## LuFe2CoC [No. 123], same cell size and shape as ScFe2CoC
HLE17 results
remark: doubtful
computed bandgap: 0.00 eV

## TiV2AlC2 [No. 194]
r2SCAN results
density of electronic states g(E) within roughly 0.4 eV on either side of the Fermi level: 0.417 states/eV per atom
polycrystalline shear modulus in the Voigt-Reuss-Hill approximation: 148.7 GPa
polycrystalline Young's modulus (Hill): 357.4 GPa
elastic modulus C11: 391.6 GPa
elastic modulus C12: 101.0 GPa
elastic modulus C13: 112.5 GPa